{"compound": "Cu2NiCo5", "space_group": "Pmm2, no. 25", "system": "Fe_{Co} defect (next to 8 Co and 4 Cu), site fraction 1/20", "method": "GGA-PBEsol", "unit-cell edge length a [Å]": 2.474, "unit-cell parameter b [Å]": 8.086, "cell length c [Å]": 4.257, "mean distance between the dopant and its 12 nearest neighbours [Å]": 2.466, "per-atom volume change ΔV/V0 [%]": 0.259}